Calculated properties

NbIrCoAl in No. 216 by DFT-LDA -> atomic volume 13.7 A^3/atom
GeSiC2 in No. 115, biaxially strained by -1.2% in the (001) plane by PBE0 -> theoretical bandgap energy 3.05 eV
Ge3Pb5 in P-43m by PET-OMAD-S (machine-learned potential) -> atomic volume 34.1 A^3/atom
LaYS2 in No. 160 by r²SCAN -> basal-plane resistivity due to electron-phonon scattering at 300 K 27.39 uOhm cm, c-axis resistivity due to electron-phonon scattering at 300 K 63.61 uOhm cm, electron-phonon interaction constant lambda 0.151, conduction-electron mean free path at 300 K 13.88 nm
PbBeZn2S4 in No. 156 by HSE -> theoretical bandgap energy 1.39 eV
chalcopyrite ZnGeAs2 in I-42d by r2SCAN-L -> formation enthalpy -0.20 eV atom⁻¹; vs experiment: formation enthalpy -73.2 kJ/mol
Ge2S3 in No. 148 by r²SCAN -> theoretical min. direct gap 0.648 eV
Y2Mn2Ga in No. 65 by HSE -> density of states within about 0.2 eV of the Fermi energy 0.553 states/eV per atom, Hill shear modulus 29.42 GPa, Hill Young's modulus EH 79.48 GPa, polycrystalline Poisson's ratio ν (Hill average) 0.351, polycrystalline longitudinal elastic wave velocity vl 4.578 km/s, polycrystalline transverse sound velocity 2.194 km/s
YNiLiSi2 in No. 119 by r²SCAN -> lowest optical phonon frequency at Γ (imaginary shown as negative) 147.5 cm⁻¹
Zr3TiS8 in No. 166 by PET-OMAD-S (machine-learned potential) -> mixing energy relative to TiS2 and ZrS2 in the Fd-3m structure 10.65 meV/atom
CaMgAu2 in No. 123 by DFT-LDA -> density of states within about 0.4 eV of the Fermi energy 0.397 states/eV per atom
Re3Sn in No. 223 by DFT-LDA -> density of states within about 0.2 eV of the Fermi energy 1.008 states/eV per atom
NaMgHgSb in No. 216 by r2SCAN+rVV10 -> formation enthalpy -0.37 eV atom⁻¹
Mg2GeO4 in Fd-3m, +3% uniaxial strain along [001], other dimensions held by BLYP -> lowest optical phonon frequency at Γ (imaginary shown as negative) 175.1 cm⁻¹
Ti4Zn in No. 139, +2.4% biaxial (100) strain at constant perpendicular cell length by HSE (remark: without LO-TO splitting) -> top zone-centre optical mode 256 cm⁻¹
LaCuSnS3 in No. 11, +2% biaxial (001) strain at constant perpendicular cell length by r²SCAN (remark: doubtful: it relaxed to a cell whose proportions differ from the given one's by over 8%) -> lowest optical phonon frequency at Γ (imaginary shown as negative) 48.91 cm⁻¹, mean high-frequency relative permittivity 6.997, orientationally averaged refractive index in the long-wavelength limit 2.645